Computed values

compound & system & method & remark & result \\
\hline
hydroxylated rutile SnO2(110), with 4.7 terminal OH and 4.7 bridging OH per nm² & Ga atom (in C2H6Ga; bonded to 2 C, and to 2 O of the surface) of the adsorbed product of the step O-H* + GaMe3 → O-GaMe2* + CH4, coverage 0.78 per nm² & PBEsol ΔSCF on r2SCAN+rVV10 geometries & not checked against measurements; the product may have lower forms & Ga 2p3/2 XPS chemical shift vs. Ga bonded to 3 C in gas-phase TMGa -1.00 eV \\
hydroxylated β-Ga2O3(010), with 5.8 terminal OH and 5.8 bridging OH per nm² & Ga atom (in C4H10GaO3; bonded to 2 C, and to 2 O of the surface) of the adsorbed product of the step O-GaEt2* + O3 → O-GaEt(CH2CH2-OOOH)* (earlier: GaEt3 binds at O-H and loses Et as C2H6), coverage 0.73 per nm² & HSE06 ΔSCF on r2SCAN+rVV10 geometries & not checked against measurements; the product may have lower forms & Ga 2p3/2 core-level binding-energy shift relative to Ga bonded to 3 C in gaseous GaEt3 -0.65 eV \\